First-principles data

Calculations on CdZn5O6 in P3m1 (on the lattice of MgZn5O6) with MACE-MPA-0 (machine-learned potential) yield an elastic tensor component C44 of 21.84 GPa, a Poisson's ratio (Hill) of 0.415, a longitudinal wave velocity of the polycrystalline aggregate of 5.709 km s⁻¹, a polycrystalline shear wave velocity of 2.173 km s⁻¹ and a ΘD (elastic) of 317.4 K.
With MACE-MPA-0 (machine-learned potential), we obtain for Ga4 Pb1 Si1 in R3m an elastic tensor component C44 of 13.74 GPa, a Poisson's ratio (Hill) of 0.426, a longitudinal wave velocity of the polycrystalline aggregate of 2.749 km s⁻¹, a polycrystalline shear wave velocity of 0.988 km s⁻¹ and a ΘD (elastic) of 119.3 K.